Computed values

Formula  Space group  System  Theory  Remark  Change in relaxed cleavage energy per tantalum atom (energy of segregation from the crystal to the cleaved surface, negative means embrittlement) [eV]  Relative shift of the relaxed separation work from the pure-crystal value [%]
Ru  P63/mmc  cleavage through a sheet of Ta on Ru sites in the (0001) plane, 7.9 Ta per nm² or 1 per 2 primitive cells of the plane, neutral cell, cut between atomic planes 2.13 Å apart  r2SCAN  this method missed its lab check  -0.10  -2.2